DFT results

amorphous In-Ga-Zn oxide (In:Ga:Zn = 3:1:2), O atom (bonded to 1 In, 1 Ga and 2 Zn; 3.71 Å from the defect) at interstitial H (charge +1; as a hydroxyl; nearest metals Zn at 2.3 Å, Zn at 2.3 Å, Zn at 2.5 Å, In at 2.6 Å and In at 2.7 Å) by DFT-r2SCAN (remark: not checked against measurements; a learned potential made the glass; without the cell's charged background, about 0.2 eV higher per unit of positive charge; with the core hole its sign may differ) → initial-state O 1s core-level binding energy shift relative to the O average in the defect-free film 0.52 eV, initial-state ΔBE(O 1s) vs. the same atom without the defect 0.28 eV
diamond (C), Va_C-As_C pair, lowest-energy structure on the migration pathway by DFT-HSE06 (remark: depends on the cell's size; a rival form or path lies close; the same calculation in r2SCAN missed its lab check) → lowest eigenvalue of the elastic dipole tensor in charge state -1, with the Fermi level at the VBM (positive for lattice expansion) -20.2 eV, second-largest principal value of the elastic dipole tensor Pij at q = -1 with the Fermi level at the valence band edge (positive sign for expansion) 31.7 eV, maximum eigenvalue of the elastic dipole tensor Pij for q = -1 and EF = E_VBM (positive = expansive) 31.7 eV
A15 RhNb3, after r2SCAN structural relaxation by r2SCAN + Boltzmann transport with a constant relaxation time (remark: this method missed its lab check on Hall coefficients for a constant mean free path) → low-field Hall coefficient R0 at T = 295 K -0.021 ×10⁻¹⁰ m³/C
amorphous SiO2 with 4.1 OH per nm², reaction O-H* + HfI4 → O-HfI3* + HI at a full inhibitor layer of acetic acid (bound by AcOH + OH* → C2H3O2* + H2O; 3.4 per nm²), less one molecule per cell,, 1.45 nm² cell, gas at 10 Pa by transition-state theory on ωB97M-V//r2SCAN+rVV10 (remark: not checked against measurements; an unconfirmed saddle; one patch of a glass that a learned potential made; the slab has a lower form; with estimated vibrations) → Arrhenius parameter Ea for the rate constant from the adsorbed state at 250 °C 0.75 eV, log10(k/s⁻¹) from the adsorbed state at 250 °C 5.9, log10 of the rate constant of the reverse reaction in s⁻¹ at 250 °C 8.2, lg of the reactive collision probability at the surface at 250 °C 0.0
zincblende Si0.5Ge0.5, H_i-P_Ge pair, an ordered alloy, charge 0, C3v symmetry, atom: the defect's H, with 1 Si as neighbours by DFT-r2SCAN → on-site force constant along the stiffest axis (all other atoms fixed) 12.4 eV/Å², second-largest eigenvalue of the single-atom Hessian (all other atoms frozen) 2.47 eV/Å², on-site force constant along the softest direction (all other atoms fixed) 2.44 eV/Å², ΔZPE (H − D, harmonic approximation) 62 meV
4H-SiC, Hf_C defect, 4H crystal, +2 charged defects at 1E20 cm^-3, Hf relaxes away from the C h-site, interstitial-like with an adjacent vacancy, no scattering by free electrons or holes by HSE06 (partly with r2SCAN force constants) + T-matrix and Boltzmann transport (remark: the same calculation in r2SCAN missed its lab check on dopants that give free carriers; from a small supercell, whose images affect the defect strongly) → average phonon-defect scattering rate at 2 THz due to the mass difference only 3.9 ns⁻¹, average phonon-defect scattering rate at 3 THz due to the mass difference only 46 ns⁻¹, average phonon-defect scattering rate at 4 THz due to the mass difference only 610 ns⁻¹, average phonon-defect scattering rate at 6 THz due to the mass difference only 140 ns⁻¹, average phonon-defect scattering rate at 8 THz due to the mass difference only 65 ns⁻¹, average phonon-defect scattering rate at 12 THz due to the mass difference only 79 ns⁻¹
surface reaction MoF5_ads + Si_ads → MoF4_ads + SiF_ads on Si-terminated tetragonal MoSi2(112) by optB88-vdW//rev-vdW-DF2 (remark: this method puts whole depositions too far uphill; the surface itself rearranges) → surface reaction energy ΔE, each adsorbate in its own cell -0.29 eV
a regular Si-Si bond near the interface of SiO2 on Si0.75Ge0.25(001) strained to Si, 1.6 Å into the Si0.75Ge0.25 from interface 1, total charge 0, reaction: among the atoms of Si-Si + H2O, a step that breaks Si-Si and O-H and forms Si-O, Si-H and Si-O by DFT-HSE06 (remark: one path at one site in one model; a more direct path may be much lower; not checked against measurements) → Ea (forward) 2.46 eV, reverse barrier 2.15 eV
slab model of the tetragonal HfO2 (110) surface (P42/nmc, free-standing, 3 cation layers), indexing cell: 3.6 × 3.6 × 5.2 Å, adsorbates: none by PBEsol on r2SCAN+rVV10 geometries (remark: not checked against measurements) → parent-crystal ΔE vs. bulk monoclinic (P21/c) 134.8 meV per cation
gas-phase dissociative ionization e⁻ + Zr(CH2SiMe3)Cl3 → Zr(CH2SiMe3)Cl2⁺ (rearranged) + Cl + 2 e⁻ by ωB97M-V//ωB97X-D3(BJ) (remark: not checked against measurements) → 0 K thermochemical threshold energy 11.06 eV
an extra Cl atom in amorphous WN, in one cell, at the highest saddle of the easiest endless path, with nearby atoms W 2.18, N 2.28, W 2.41, W 2.68 Å away, without zero-point energy by RPBE on rescaled r2SCAN geometries (remark: not checked against measurements; a most stable site has a host atom moved to another place, and a lower one may have been missed; for H in metallic glasses such barriers are mostly above the measured ones; a learned potential made the glass) → diffusion activation energy 4.19 eV
InP (F-43m) with 6.25% of the In atoms replaced by Be (1.2×10²¹ cm⁻³), periodically repeated neutral impurity, at the pure host's r2SCAN+rVV10 lattice constants, SOC not included by TASK on r2SCAN geometries (remark: not checked against measurements) → EV − EF (undoped host with the same number of holes in jellium) 0.283 eV
product complex for the gas-phase ligand-exchange reaction IrCl(CO)3 + AlH3 → IrH(CO)3 + AlH2Cl, multiplicity = 1 by ωB97M-V//ωB97X-D3(BJ) (remark: not checked against measurements) → ΔH_298 with respect to the isolated reactants -228.2 kJ/mol
single gas-phase pair of neutral Li and Fe atoms, ΔE = E_pair − ΣE_atom, lowest electronic state identified by scalar-relativistic CCSD(T) (remark: not checked against measurements) → E_int at R = 1.3 Å 4.006 eV, E_int at R = 1.4 Å 2.700 eV, E_int at R = 1.5 Å 1.772 eV, E_int at R = 1.6 Å 1.094 eV, E_int at R = 1.8 Å 0.246 eV, E_int at R = 2 Å -0.163 eV
substrate-free Hf0.5Zr0.5O2 film with a thickness of 6 cation layers, cut parallel to the (100) plane of the polar Pca21 crystal, polar axis c, Hf and Zr in alternate planes, 1×2 cell, bare, doped with 2 Y for Hf and 1 O vacancy per 51 Å² cell, dopants in the middle layers by LDA on r2SCAN+rVV10 geometries (remark: not checked against measurements; the doped film is only metastable; its sign can depend on which middle layer the dopants took) → change in the vacuum-level step ΔE_vac due to doping (high-E_vac minus low-E_vac surface, labeled before doping) -0.39 eV
gaseous SnS, name: tin monosulfide by binary-encounter-Bethe (BEB) theory on Hartree-Fock orbitals with an ωB97M-V threshold (remark: not checked against measurements) → total ionization cross section at an incident electron energy of 10 eV 0.440 Å², total ionization cross section at an incident electron energy of 12 eV 1.85 Å², total ionization cross section at an incident electron energy of 15 eV 3.64 Å², total ionization cross section at an incident electron energy of 20 eV 5.95 Å², total ionization cross section at an incident electron energy of 30 eV 8.21 Å², total ionization cross section at an incident electron energy of 50 eV 9.15 Å²
a-In–Ga–Zn–O with cation ratio In:Ga:Zn = 2:2:1, O atom (bonded to 2 In, 1 Ga and 1 Zn; 3.89 Å from the defect) at interstitial H (charge -1; as H on metal; nearest metals Zn at 1.6 Å, In at 1.9 Å, In at 3.0 Å, Zn at 3.3 Å and Zn at 3.3 Å) by HSE06 on r2SCAN geometries (remark: such values missed their lab check; a learned potential made the glass; usually not the lowest form at this charge; includes a lasting rearrangement of the glass) → ¹⁷O C_Q 2.59 MHz
the gas-phase ion-pair formation e⁻ + ZnHF → ZnH⁺ + F⁻ + e⁻ by ωB97M-V//ωB97X-D3(BJ) (remark: not checked against measurements) → 0 K thermochemical threshold energy 9.96 eV
β-Si3N4(0001) with 6.0 Si-H and 6.0 NH per nm² by r2SCAN on r2SCAN+rVV10 geometries → optical dielectric constant ε∞ at the center of a thin slab, perpendicular to the surface 4.1
AlAu (space group No. 11), off-stoichiometric, +0.2 at.% Au, cell angle beta = 92 deg by RPBE + transition-state theory with r2SCAN vibrations (remark: the same calculation in r2SCAN missed its lab check on diffusion in compounds; a lower path may exist) → Arrhenius activation energy at 300 °C of the net-transport (not tracer) diffusivity of Al (across (100)) 0.93 eV, log10 of the net-transport (not tracer) diffusivity of Al in cm²/s at 100 °C (across (100)) -15.2, log10 of the net-transport (not tracer) diffusivity of Al in cm²/s at 300 °C (across (100)) -10.7, log10 of the net-transport (not tracer) diffusivity of Al in cm²/s at 400 °C (across (100)) -9.5
amorphous In-Ga oxide (In:Ga = 1:1), O atom (bonded to 4 In; 2.67 Å from the defect) at an O vacancy (charge +2; the missing O was bonded to 2 In and 1 Ga; nearest metals In at 2.1 Å, Ga at 2.5 Å, In at 2.6 Å, In at 3.2 Å and In at 3.3 Å) by LAK on r2SCAN geometries (remark: such values missed their lab check; a learned potential made the glass; includes a lasting rearrangement of the glass) → ¹⁷O C_Q 2.57 MHz
alpha-Al2O3 (space group No. 167), C_Al defect, q = +1 by DFT-r2SCAN (remark: such values missed their lab check) → average change in oxygen 1s binding energy from its perfect-crystal value for 3 atoms 1.3 Å from the defect center (initial-state approximation) 2.93 eV, average change in oxygen 1s binding energy from its perfect-crystal value for 3 atoms 2.7 Å from the defect center (initial-state approximation) 0.58 eV, average change in oxygen 1s binding energy from its perfect-crystal value for 3 atoms 2.8 Å from the defect center (initial-state approximation) -0.87 eV, average change in oxygen 1s binding energy from its perfect-crystal value for 2 atoms 3.1 Å from the defect center (initial-state approximation) 0.57 eV
AlN(10-10), with one NH2 on each top Al and one H on each top N, etch step *Al + *NH2 + HF(g) + HF(g) → *Al-F + HF(g) + NH3(g) (HF turning NH2 into NH3, with a second HF as the proton's relay), 0.93 nm² cell by r2SCAN+rVV10 (remark: the saddle covers only a later part of the step; so low a frequency is only rough) → lower limit for the imaginary reaction-coordinate frequency of the activated complex 107 1/cm
the gas-phase reaction Hf(OMe)3(OtBu) → Hf(OMe)3 + OtBu by a collision-limit estimate on ωB97M(2)//PBE0-D3(BJ) (remark: not checked against measurements) → maximum possible log10 k∞ at 200 °C, k∞ in s⁻¹ -33.8, maximum possible log10 k∞ at 300 °C, k∞ in s⁻¹ -24.1, maximum possible log10 k∞ at 400 °C, k∞ in s⁻¹ -17.3
gaseous ZrCl3(Me-amd)⁺, doublet, cation of: trichloro(N,N'-dimethylacetamidinato)zirconium by ωB97X-D3(BJ) → E_ZPE 3.661 eV
gaseous HfF4(CO) by PBE0-D3(BJ) → shortest Hf–F bond distance between the central atom and a ligand 1.889 Å, upper end of the range of central Hf to ligand F distances 1.900 Å, Hf-C bond distance, center to ligand 2.683 Å, q_IAO of the central Hf 1.89 e, q(Hf) of the central atom from Bader analysis 2.81 e
TaSi2 (space group No. 180), migration of a lattice Si atom into a neighboring V_Si site, jump vector (0.32, 0.16, 0.33) in fractional coordinates, jump length 2.55 Å by LAK + a wind-force scattering model (remark: the same calculation in r2SCAN missed its lab check; its sign is often wrong in transition metals) → electromigration wind-force coefficient K, Z*_wind × ρ, with j parallel to the jump vector (negative = force in the direction of electron flow) -83 micro-ohm cm
the reaction Al(CH3CH(CH2)CH3)3Cl* → Al(CH3CH(CH2)CH3)3* + Cl* on Al/Co-terminated CoAl(110) by rev-vdW-DF2 (remark: this method missed its lab check; the program warned about an electronic state; the barrier may be too low, as DFT didn't follow the whole path) → ETS − EIS, with the adsorbed reactant as initial state 0.23 eV
gas-phase reaction CdMe → Cd + Me by ωB97M(2)//PBE0-D3(BJ) → bond dissociation enthalpy at 298 K 47.7 kJ/mol
BaF2(111), reaction Ba(acac)* + F* → Ba vacancy + BaF(acac)(g) at a top Ba atom (originally bonded to 7 F), 1.48 nm^2 surface supercell by ωB97M-V//r2SCAN+rVV10 (remark: not checked against measurements) → energy to desorb the etch product 5.66 eV
the gas-phase dissociative ionization e⁻ + HI → I⁺ + H + 2 e⁻ by ωB97M-V//ωB97X-D3(BJ) (remark: not checked against measurements) → 0 K thermochemical threshold energy 13.25 eV
amorphous In-Zn-O with In:Zn = 1:3, Zn atom (neighbours O at 1.96, 1.98, 1.99 and 2.05 Å; nearest metal Zn at 2.86 Å; 3.84 Å from the defect) at interstitial H (charge 0; as H on metal; nearest metals Zn at 1.9 Å, Zn at 2.2 Å, Zn at 2.7 Å, Zn at 2.7 Å and Zn at 2.9 Å) by LAK on r2SCAN geometries (remark: a learned potential made the glass; this form is never the stable one in HSE06) → s-projected atomic spin population (PAW sphere) 0.000 electrons, np↑ − np↓ within the atomic PAW sphere 0.003 electrons, d component of the site-projected spin magnetisation (PAW sphere) 0.006 electrons